Calculated properties

compound	system	theory	interatomic distance between the newly bonded Al and F atoms in the product [angstrom]
AlN(10-10) with all top-layer Al and N atoms singly terminated by NH2 and H, respectively	etch step *Al + *NH2 + HF(g) + H2O(g) → *Al-F + H2O(g) + NH3(g) (HF turning NH2 into NH3, with H2O as the proton's relay), cell area 0.93 nm²	r2SCAN+rVV10	1.69